DFT results

formula & system & theory & remark & result \\
\hline
H-terminated Si(110) (one H per surface Si atom) & etch step (*Si)(*SiH)2Si• + CHF3(g) → (*Si)(*SiH)2SiF + CHF2(g) (the dangling bond taking F from CHF3), cell area 1.25 nm² & rev-vdW-DF2//r2SCAN+rVV10 & not checked against measurements & adsorption energy before reaction (negative if bound) -0.17 eV; reaction energy (from the separated reactants to the separated products) -0.28 eV; reaction energy (from the separated reactants to the adsorbed products, before desorption) -0.41 eV; desorption energy of the gaseous product 0.13 eV \\
Ni(CH$_2$CHCH$_2$)$_2$ adsorbed on Ni-terminated δ-Ni$_2$Si(100) (axes b < a < c) precovered with 6.7 CH$_3$ per nm² & supercell area of 1.05 nm² & optB88-vdW//rev-vdW-DF2 & a rough estimate, and no saddle; the path's top lies elsewhere & energy to press the molecule through the layer, relative to the gas 0.91 eV \\
B migration toward the surface in the Mo/Si-terminated tetragonal MoSi$_2$(110) slab & 1.9 B/nm², subsurface (≤ 2.15 Å deep) → surface, most stable site of each & rev-vdW-DF2 + harmonic transition-state theory & not checked against measurements; metastable, as a structure with a displaced host atom lies lower; the highest saddle may be that of a move along the surface; the saddle leads to a state with a displaced host atom & log10 of the rate constant in s⁻¹ (200 °C) 10.8; log10 of the rate constant in s⁻¹ (300 °C) 11.2; log10 of the rate constant in s⁻¹ (400 °C) 11.5 \\
heavily indium-doped 3C-SiC (F-43m, doping concentration 1.8×10²¹ cm⁻³, 3.7% C-site substitution) & periodic dopants in charge state q = 0, undoped lattice parameters from r2SCAN, w/o SOC & HSE06 on r2SCAN geometries & not checked against measurements; dopant states pin the Fermi level, so the carrier count is an estimate & Fermi level above the conduction band edge (undoped host with as many electrons in rigid bands) 0.110 eV; density of states at the Fermi level (undoped host with as many electrons in rigid bands) 1.2e+21 per eV per cm³ \\